First-principles data

Crystal & System & Method & Remark & Result \\
\hline
amorphous SiO2 with 1.4 free OH per nm² & ligand transfer O* + CCl4 → O-CCl3* + Cl*, which hands Cl to a top Si atom (originally bonded to 4 O), 1.45 nm² cell & r2SCAN+rVV10 & not checked against measurements; one patch of a glass that a learned potential made; the site is in a strained three-membered ring; the surface is metastable, as it has a lower form & initial-state adsorption energy E$_{ads}$ (negative values indicate binding) -0.56 eV; E(product) − E(separated reactants) -1.75 eV \\
otherwise Cl-covered Si(001) with a (2×1) reconstruction & reaction H2S(g) → SH* + H* (dissociative adsorption) at the two atoms of one dimer (bare Si and bare Si), slab model with a 2.36 nm² lateral cell & HSE06-D3(BJ)//r2SCAN+rVV10 with a ωB97M-V cluster correction & not checked against measurements & binding energy before reaction (negative if bound) -1.23 eV; energy of the product relative to the separated reactants -2.85 eV \\